Experimentally, GeSe2 (amorphous) has an optical gap of 2.25 eV.
Task: estimate the HSE06+D3 result for GeSe2 (P42/nmc).
Answer: calculated band gap 1.15 eV

Q: What does r2SCAN give for LaNi₂Al₃ (No. 191)?
A: The energy of formation is -0.59 eV per atom.

Q: What does r2SCAN give for InGaTeO6 (P321)?
A: The volume is 11.2 Å³ per atom.

Task: estimate the r2SCAN+rVV10 result for Mg₂In₃Te₄ (No. 164).
Answer: energy of formation -0.59 eV per atom